Calculated properties

HSE06+rVV10 on r²SCAN+rVV10 geometries gives one Pt atom on free-standing pristine monolayer 1T-ZrS2 (remark: the same calculation in r2SCAN+rVV10 missed its lab check; may not be converged) a penetration transition-state energy vs. free atom of -2.44 eV.
HSE06+rVV10 on r²SCAN+rVV10 geometries gives single Cr atom on freestanding GaSe monolayer with one Se vacancy in the top Se layer (remark: the same calculation in r2SCAN+rVV10 missed its lab check; the highest hop lies on one face, not in the crossing) a penetration transition-state energy vs. free atom of -0.90 eV and an energy at the through-sheet saddle point with respect to an adatom on the defect-free sheet of -0.19 eV.
r²SCAN+rVV10 predicts that one F atom on free-standing monolayer h-BN with a single B vacancy (remark: r2SCAN+rVV10 missed the one such barrier measured) has an energy of the membrane-crossing transition state relative to the separated atom and sheet of -1.96 eV, an energy relative to ½ F2 (at the transition state for passing through) of -1.12 eV and an energy relative to an adatom on the pristine sheet (at the transition state for passing through) of -0.33 eV.
RPBE on rev-vdW-DF2 geometries gives K single atom + V_S(top) + V_S(bottom), same column, in free-standing 1H-NbS2 monolayer (remark: the same calculation in r2SCAN+rVV10 missed its lab check) a penetration transition-state energy vs. free atom of 1.25 eV and an energy at the through-sheet saddle point with respect to an adatom on the defect-free sheet of 4.41 eV.
RPBE on r²SCAN+rVV10 geometries gives one V atom on defect-free freestanding single-layer InSe (remark: the same calculation in r2SCAN+rVV10 missed its lab check; the highest hop lies on one face, not in the crossing) a penetration transition-state energy vs. free atom of -1.10 eV.
rev-vdW-DF2 on r²SCAN+rVV10 geometries gives one Mo atom on free-standing monolayer 1H-MoTe2 with two Te vacancies, one in each face and as close as they can be (remark: the same calculation in r2SCAN+rVV10 missed its lab check; the top is a crossing of two electronic states) a penetration transition-state energy vs. free atom of -4.37 eV and an energy at the through-sheet saddle point with respect to an adatom on the defect-free sheet of -3.18 eV.
RPBE on r²SCAN+rVV10 geometries gives Zr/1H-MoS2 free-standing monolayer with a four-S vacancy cluster made of two adjacent empty columns (one Zr atom) (remark: the same calculation in r2SCAN+rVV10 missed its lab check) a penetration transition-state energy vs. free atom of -3.46 eV and an energy at the through-sheet saddle point with respect to an adatom on the defect-free sheet of -0.94 eV.
rev-vdW-DF2 on r²SCAN+rVV10 geometries predicts that single W adatom on a free-standing pristine 1T-TiS2 monolayer (remark: the same calculation in r2SCAN+rVV10 missed its lab check) has a penetration transition-state energy vs. free atom of -5.47 eV.
HSE06+rVV10 on r²SCAN+rVV10 geometries predicts that one Al atom on free-standing monolayer 1H-MoTe2 with two Te vacancies, one in each face and as close as they can be (remark: the same calculation in r2SCAN+rVV10 missed its lab check; may not be converged) has a penetration transition-state energy vs. free atom of -3.06 eV and an energy at the through-sheet saddle point with respect to an adatom on the defect-free sheet of -1.31 eV.
HSE06+rVV10 on r²SCAN+rVV10 geometries predicts that single W atom on suspended graphene with a hexavacancy (one C6 ring missing) whose 6 rim atoms are each saturated with one H (remark: the same calculation in r2SCAN+rVV10 missed its lab check) has a penetration transition-state energy vs. free atom of -0.51 eV and an energy at the through-sheet saddle point with respect to an adatom on the defect-free sheet of 0.04 eV.
rev-vdW-DF2 on r²SCAN+rVV10 geometries predicts that one Ti atom on free-standing monolayer 1H-MoS2 with Re in place of one Mo (remark: the same calculation in r2SCAN+rVV10 missed its lab check) has a penetration transition-state energy vs. free atom of -1.89 eV and an energy at the through-sheet saddle point with respect to an adatom on the defect-free sheet of 0.83 eV.
rev-vdW-DF2 on r²SCAN+rVV10 geometries gives one Rh atom on free-standing graphene with a four-atom hole (one C and its three neighbours) whose 6 rim atoms each carry one H (remark: the same calculation in r2SCAN+rVV10 missed its lab check) a penetration transition-state energy vs. free atom of -2.97 eV and an energy at the through-sheet saddle point with respect to an adatom on the defect-free sheet of -1.20 eV.
RPBE on r²SCAN+rVV10 geometries predicts that single Ni atom on freestanding 1H-MoS2 monolayer with two adjacent S vacancies in the top S layer (remark: the same calculation in r2SCAN+rVV10 missed its lab check; the top is a crossing of two electronic states) has a penetration transition-state energy vs. free atom of -0.44 eV and an energy at the through-sheet saddle point with respect to an adatom on the defect-free sheet of 2.21 eV.
r²SCAN+rVV10 predicts that one Mo atom on free-standing monolayer h-BN with a four-atom hole (one N and its three neighbours) whose 6 rim atoms are replaced by O (remark: this method missed its lab check; the top is a crossing of two electronic states) has a penetration transition-state energy vs. free atom of 0.71 eV, a saddle-point energy for Mo permeation through the sheet, relative to bulk Mo of 6.70 eV and an energy at the through-sheet saddle point with respect to an adatom on the defect-free sheet of 0.96 eV.
rev-vdW-DF2 on r²SCAN+rVV10 geometries gives Zr adatom on free-standing graphene with a divacancy having 4 edge C atoms substituted by O (remark: the same calculation in r2SCAN+rVV10 missed its lab check) a penetration transition-state energy vs. free atom of -4.36 eV and an energy at the through-sheet saddle point with respect to an adatom on the defect-free sheet of -2.21 eV.
rev-vdW-DF2 on r²SCAN+rVV10 geometries predicts that Mn single atom + V_Se(top) + V_Se(bottom), same column, in free-standing 1H-MoSe2 monolayer (remark: the same calculation in r2SCAN+rVV10 missed its lab check; the top is a crossing of two electronic states) has a penetration transition-state energy vs. free atom of -1.16 eV and an energy at the through-sheet saddle point with respect to an adatom on the defect-free sheet of -0.54 eV.
RPBE on r²SCAN+rVV10 geometries gives single Nb atom on freestanding 1T-PtS2 monolayer with one S vacancy in the top S layer (remark: the same calculation in r2SCAN+rVV10 missed its lab check) a penetration transition-state energy vs. free atom of -4.25 eV.
rev-vdW-DF2 on r²SCAN+rVV10 geometries predicts that one Ru atom on free-standing pristine monolayer 1H-MoS2, at 6% biaxial tension (remark: the same calculation in r2SCAN+rVV10 missed its lab check; may not be converged) has a penetration transition-state energy vs. free atom of -3.29 eV.
RPBE on r²SCAN+rVV10 geometries gives one W atom on free-standing monolayer 1T-PtSe2 with one Se vacancy in the upper face (remark: the same calculation in r2SCAN+rVV10 missed its lab check; may not be converged) a penetration transition-state energy vs. free atom of -2.26 eV.
HSE06-D3(BJ) on r²SCAN+rVV10 geometries gives one nitrogen atom on suspended defect-free graphene (remark: r2SCAN+rVV10 missed the one such barrier measured; bonds of the sheet break open; partly strain, at r2SCAN+rVV10's lattice constant) an energy of the membrane-crossing transition state relative to the separated atom and sheet of 4.15 eV and an energy relative to ½ N2 (at the transition state for passing through) of 9.02 eV.
r²SCAN+rVV10 gives single In adatom on a free-standing pristine 1T-ZrS2 monolayer (remark: this method missed its lab check; may not be converged) a penetration transition-state energy vs. free atom of 2.73 eV and a saddle-point energy for In permeation through the sheet, relative to bulk In of 5.37 eV.
RPBE on r²SCAN+rVV10 geometries predicts that single Re atom on free-standing graphene with a C monovacancy whose 3 edge atoms are substituted by N (remark: the same calculation in r2SCAN+rVV10 missed its lab check; a second code binds it more weakly) has a penetration transition-state energy vs. free atom of -1.50 eV.
r²SCAN+rVV10 gives one F atom on free-standing graphene with a six-atom hole (one ring) whose 6 rim atoms each carry one H (remark: r2SCAN+rVV10 missed the one such barrier measured; the top is no saddle, but the path's highest minimum) an energy of the membrane-crossing transition state relative to the separated atom and sheet of -2.75 eV and an energy relative to ½ F2 (at the transition state for passing through) of -1.91 eV.
r²SCAN+rVV10 on rev-vdW-DF2 geometries predicts that single Mg atom on freestanding 1H-NbS2 monolayer with one S vacancy in the top S layer (remark: this method missed its lab check; noisy, as this method makes the sheet falsely magnetic) has a penetration transition-state energy vs. free atom of -0.17 eV and an energy at the through-sheet saddle point with respect to an adatom on the defect-free sheet of 2.87 eV.
HSE06+rVV10 on r²SCAN+rVV10 geometries gives Rh single atom on free-standing 1L 1T-PtSe2 with one V_Pt (remark: the same calculation in r2SCAN+rVV10 missed its lab check; may not be converged) a penetration transition-state energy vs. free atom of -3.01 eV and an energy at the through-sheet saddle point with respect to an adatom on the defect-free sheet of -0.52 eV.
rev-vdW-DF2 on r²SCAN+rVV10 geometries predicts that single Ti atom on freestanding 1T-PtS2 monolayer with one S vacancy in the top S layer (remark: the same calculation in r2SCAN+rVV10 missed its lab check; the top is a crossing of two electronic states) has a penetration transition-state energy vs. free atom of -3.88 eV.
r²SCAN+rVV10 predicts that single Zn atom on freestanding 1T-SnS2 monolayer with one S vacancy in the top S layer (remark: this method missed its lab check; may not be converged) has a penetration transition-state energy vs. free atom of -0.40 eV, a saddle-point energy for Zn permeation through the sheet, relative to bulk Zn of 1.28 eV and an energy at the through-sheet saddle point with respect to an adatom on the defect-free sheet of 0.77 eV.
HSE06-D3(BJ) on r²SCAN+rVV10 geometries gives a defect-free freestanding 1H-WS2 monolayer with one S atom on it (remark: r2SCAN+rVV10 missed the one such barrier measured; bonds of the sheet break open; the guest pulls one of the sheet's atoms from its place; changing places with one of the sheet's atoms may be far easier; changing places with one of the sheet's atoms is probably far easier; partly strain, at r2SCAN+rVV10's lattice constant) an energy of the membrane-crossing transition state relative to the separated atom and sheet of 4.10 eV.
rev-vdW-DF2 on r²SCAN+rVV10 geometries predicts that single Cs adatom on a free-standing pristine 1T-HfS2 monolayer (remark: the same calculation in r2SCAN+rVV10 missed its lab check; may not be converged) has a penetration transition-state energy vs. free atom of 5.09 eV.
HSE06+rVV10 on r²SCAN+rVV10 geometries gives single Cu atom on freestanding 1T-PtSe2 monolayer with one Se vacancy in the top Se layer (remark: the same calculation in r2SCAN+rVV10 missed its lab check; the highest hop lies on one face, not in the crossing) a penetration transition-state energy vs. free atom of -1.73 eV and an energy at the through-sheet saddle point with respect to an adatom on the defect-free sheet of -0.01 eV.
r²SCAN+rVV10 gives single Nb adatom on a free-standing pristine 1T-PtSe2 monolayer (remark: this method missed its lab check; may not be converged) a penetration transition-state energy vs. free atom of -4.80 eV and a saddle-point energy for Nb permeation through the sheet, relative to bulk Nb of 1.97 eV.
RPBE on r²SCAN+rVV10 geometries gives single Pb adatom on a free-standing pristine 1T-SnS2 monolayer (remark: the same calculation in r2SCAN+rVV10 missed its lab check; may not be converged; the highest hop lies on one face, not in the crossing) a penetration transition-state energy vs. free atom of -0.27 eV.